Computed values

- aqueous [In(C3H4N2)2(H2O)4]³⁺, octahedral, singlet, ligand bound by 2 ring N, protonated at ring N ×2; ligand, in any protonation state: imidazole: ωB97M-V/SMD//B3LYP-D4 with 12 explicit outer waters total intrinsic atomic orbital charge on the outer waters 0.73 e
- aqueous [Co(C6H5O3)(H2O)4]⁺, octahedral, quartet, ligand bound by 1 carbonyl O and 1 phenolic O; ligand, in any protonation state: maltolate: ωB97M-V/SMD//B3LYP-D4 with 12 explicit outer waters total intrinsic atomic orbital charge on the outer waters 0.22 e
- aqueous [HfF6]²⁻, octahedral, singlet: ωB97M-V/SMD//B3LYP-D4 with 12 explicit outer waters total intrinsic atomic orbital charge on the outer waters -0.37 e
- [WO$_{2}$(O$_{2}$)(OH)]- in aqueous media, roughly trigonal bipyramidal, singlet, ligand bound by 2 O; ligand, in any protonation state: peroxide: ωB97M-V/SMD//B3LYP-D4 with 12 explicit outer waters total intrinsic atomic orbital charge on the outer waters -0.18 e